Simulation summary

Compound	Symmetry	System	Method	Theoretical gap at face [eV]
(111)-oriented CuCa5O6 surface	C2/m	Ca2O2-terminated, with CaCuO2 beneath	r2SCAN	0.90
CsEuBr3	Pnma	(100) surface, ending in 2 Br over Cs	r2SCAN+rVV10	1.34
(100)-oriented VK2O2F3 surface	Pnma	terminated by a half-occupied layer of F, with KF beneath	r2SCAN	3.03
cesium tetrabromomanganate(II)	Pnma	(100) surface, Cs-terminated, with Br and Cs beneath	r2SCAN+U+rVV10	4.03
(101)-oriented RuSrO4 surface	I41/a	O-terminated, with O, Ru and O beneath	r2SCAN	0.37
(0001)-oriented glaserite-type Mo2NaCs3O8 surface	-	terminated by a half-occupied layer of Cs, with O beneath	r2SCAN	4.87
(101)-oriented barium copper sulfur fluoride surface	P4/nmm	S-terminated, with CuF beneath	r2SCAN	1.86
(010)-oriented BaSbF5 surface	Pbcm	terminated by 2 F, with Sb beneath	r2SCAN	5.08